First-principles data

When the Ni-Pt-Zn compound Ni8Pt6Zn [P-1, No. 2] is calculated with r²SCAN, the states at the Fermi level per eV per atom of its element (Ni 3d) is 1.09, the states at the Fermi level per eV per atom of its element (Pt 5d) is 0.55 and the states at the Fermi level per eV per atom of its element (Zn 3d) is 0.012.
When Ba2CdPoO6 [Fm-3m] is calculated with r²SCAN, the mean electron effective mass is 0.18 electron masses.
When the rubidium lead uranium sulfide Rb3Pb2US6 [C2/m, No. 12] is calculated with r2SCAN+rVV10, the site moments (U) is 1.21 μB.
We ran r²SCAN on the silver scandium fluoride Ag5ScF8 [C2, No. 5] and found that its mean Bader basin volume (Ag) is 18.5 Å³, its mean Bader basin volume (Sc) is 8.1 Å³ and its mean Bader basin volume (F) is 13.0 Å³.